DFT results

r2SCAN run on orthorhombic SnRh2Sc6 [Immm, #71] finished: theoretical density = 5.14 g cm⁻³, E_hull (compound itself excluded from the hull) = 35 meV/atom, E_coh per atom = 4.95 eV/atom, D(EF) = 0.73 per eV per atom